Within DFT-PBEsol, TaNbCo6 (#187) (ε_biax = -1.2% in the (0001) plane) is found to have a computed band gap of 0.00 eV.